DFT results

Task: estimate the PBEsol result for a (100)-oriented film of yttrium oxide (about 11 Å thick, with Se for the outermost O).
Answer: conduction band minimum below the vacuum level 3.48 eV

Q: What does PBEsol give for the (110) surface plane of chalcopyrite lithium indium diselenide (8.4 Å film)?
A: The conduction band minimum below the vacuum level is 4.17 eV.

Task: estimate the HSE06@PBE result for the (100) surface of GaAl2SbAs2 [I-4m2] (8.4 Å film).
Answer: conduction band minimum below the vacuum level 3.78 eV

Q: What does PBE give for the (100) surface plane of orthorhombic AlGa₂PAs₂ [Imm2, No. 44] (8.0 Å film)?
A: The conduction band minimum below the vacuum level is 4.05 eV.

Task: estimate the rSCAN result for the (111) surface of K2Te [Fm-3m] (19.0 Å film).
Answer: conduction band minimum below the vacuum level 1.28 eV

Q: What does r2SCAN give for the (010) surface plane of orthorhombic ordered Ta₀.₅Nb₀.₅As₀.₅P₀.₅ [Imm2, No. 44] (3.4 Å film)?
A: The conduction band minimum below the vacuum level is 4.81 eV.

Q: What does PBE give for the (110) surface plane of NaCl-type lithium iodide (10.6 Å film)?
A: The conduction band minimum below the vacuum level is 2.19 eV.
Measurements on LiI (Fm-3m) find an electron affinity of 1.4 eV.

Q: What does PBE0@PBE give for an atomically thin sheet of tin diselenide?
A: The conduction band minimum below the vacuum level is 4.80 eV.

Q: What does rev-vdW-DF2 give for a (11-20)-oriented film of AlBN₂ (about 7 Å thick)?
A: The conduction band minimum below the vacuum level is 2.73 eV.

Task: estimate the rev-vdW-DF2 result for an atomically thin sheet of 1T-platinum diselenide (2 layers).
Answer: conduction band minimum below the vacuum level 4.75 eV

Task: estimate the LDA result for a sheet of BiSbSe3 [C2/m] (2 layers).
Answer: conduction band minimum below the vacuum level 5.22 eV

Task: estimate the PBE+D3(BJ) result for the (110) surface plane of B1 barium sulfide (11.4 Å film).
Answer: conduction band minimum below the vacuum level 2.11 eV
When BaS (cubic, Fm-3m) is measured, the electron affinity is 0.84 eV (800 K).

Task: estimate the HSE06 result for neutral Te on the Se site (Te_Se) in a sheet of SbInSeTe₂ (35-atom cell) (remark: doubtful).
Answer: conduction band minimum below the vacuum level 4.19 eV

Q: What does PBEsol give for the (110) surface plane of zincblende tin carbide (5.3 Å film, hydrogen-capped)?
A: The conduction band minimum below the vacuum level is 2.45 eV.

Task: estimate the PBE result for an atomically thin sheet of hafnium disulfide.
Answer: conduction band minimum below the vacuum level 5.83 eV

Task: estimate the PBE+D3(BJ) result for the (110) surface plane of β-cristobalite silica [I-42d, No. 122] (8.8 Å film).
Answer: conduction band minimum below the vacuum level 4.46 eV
Measurements on SiO2 (amorphous) find an electron affinity of 0.9 eV (298 K).

Q: What does PBE+D3 give for the (11-20) surface of Al2NP [R3m] (5.2 Å film)?
A: The conduction band minimum below the vacuum level is 4.38 eV.

Q: What does HSE06@PBE give for an atomically thin sheet of Si₄H (with Br for the outermost H)?
A: The conduction band minimum below the vacuum level is 4.20 eV.

Task: estimate the PBEsol result for a sheet of BiSbSeTe2 (remark: doubtful).
Answer: conduction band minimum below the vacuum level 4.47 eV

Q: What does optB86b-vdW give for the (010) surface of Pb2SnS3 [P21/m] (8.4 Å film)?
A: The conduction band minimum below the vacuum level is 3.46 eV.

Q: What does PBE+D3(BJ) give for a sheet of HfSSe [Cm] (2 layers)?
A: The conduction band minimum below the vacuum level is 5.08 eV.

Task: estimate the PBEsol result for the (100) surface of CdZn4SSe4 [Imm2] (6.0 Å film).
Answer: conduction band minimum below the vacuum level 3.83 eV

Q: What does r2SCAN give for an atomically thin sheet of HfSn₃S₈?
A: The conduction band minimum below the vacuum level is 5.77 eV.

Task: estimate the LDA result for an atomically thin sheet of monoclinic ordered Mg₀.₅Hg₀.₅I₂ [P2₁/m, No. 11] (1 layer).
Answer: conduction band minimum below the vacuum level 4.16 eV

Task: estimate the r2SCAN result for the (010) surface plane of monoclinic ordered Ge₀.₅SiSn₀.₅C [Cm, No. 8] (3.4 Å film).
Answer: conduction band minimum below the vacuum level 3.60 eV

Task: estimate the MS2 result for the (0001) surface of beta-Si3N4 [P63/m] (7.3 Å film).
Answer: conduction band minimum below the vacuum level 3.70 eV
As measured, Si3N4 (amorphous) has an electron affinity of 2 eV.

Q: What does PBEsol give for the (11-20) surface plane of trigonal Rb₂PdC₂ [P-3m1, No. 164] (5.3 Å film)?
A: The conduction band minimum below the vacuum level is 0.61 eV.

Task: estimate the revPBE+D3(BJ) result for the (100) surface plane of orthorhombic Li₂AgSb [Cmcm, No. 63] (8.1 Å film).
Answer: conduction band minimum below the vacuum level 2.85 eV

Task: estimate the PBEsol result for the (010) surface plane of orthorhombic ordered Ga₀.₂Al₀.₈As [Imm2, No. 44] (10.1 Å film).
Answer: conduction band minimum below the vacuum level 4.53 eV

Q: What does HSE06@PBE give for a sheet of WMoO6 [Pmc21] (1 layer) (remark: doubtful)?
A: The conduction band minimum below the vacuum level is 6.47 eV.

Q: What does HSE06 give for a (110)-oriented film of magnesium oxide (about 10 Å thick)?
A: The conduction band minimum below the vacuum level is 2.31 eV.

Q: What does PBE+D3 give for neutral S on the Sn site (S_Sn) in a sheet of tin disulfide (36-atom cell)?
A: The conduction band minimum below the vacuum level is 5.49 eV.